Computed values

Compound & Space group & Case & Theory & Remark & Result \\
\hline
YLuV$_2$O$_8$ & I$\bar{4}$m2, tetragonal & (001) in-plane biaxial strain of +3% & PET-OMAD-S+D3(BJ) (machine-learned potential) & - & energy relative to the unstrained cell 16.29 meV/atom; mean in-plane stress, positive in tension 6.397 GPa \\
Al2TaNbO8 & I-4m2 & - & LDA & - & formation energy -3.21 eV/atom \\
NbSiC2 & P3m1 & +1.2% uniaxial strain along [0001] & r2SCAN & - & lattice constant a 3.198 Å; lattice constant c 16.65 Å; density 4.898 g/cm³; mean distance to the nearest neighbour 1.974 Å; shortest distance from C to its first shell of neighbours 1.900 Å; longest distance from C to its first shell of neighbours 2.201 Å \\
Co$_2$Ni$_3$CuAl$_6$ & Cm, monoclinic & -1.5% [001] uniaxial strain & PBE & - & volume 12.1 Å³/atom \\
AlCrCSi & R3m, rhombohedral & P = 6 GPa & PBE & - & net magnetic moment 0.13 μB/atom \\
SnSSe & - & sheet & r2SCAN & doubtful & electron affinity 5.74 eV \\
B2 ScRu & Pm$\bar{3}$m, cubic & +3% [110] uniaxial strain & r2SCAN & - & density of states within about 0.2 eV of the Fermi level 0.807 states/eV per atom; mean Fermi velocity 5.694 10⁵ m/s; energy relative to the unstrained cell 6.219 meV/atom; uniaxial stress, positive in tension 4.050 GPa \\
Mg$_4$HfTiSe$_8$ & P222$_1$, orthorhombic & - & PBEsol & - & hole mass (harmonic mean over directions) 0.492 m_e \\